First-principles data

Q: What does r2SCAN meta-GGA give for Ba3NpP2N6 (P-3m1)?
A: The energy above the convex hull is 86 meV per atom, the cohesive energy per atom is 4.97 eV per atom, the ρ is 6.29 g/cc and the formation enthalpy with spin-orbit coupling is -1.152 eV per atom.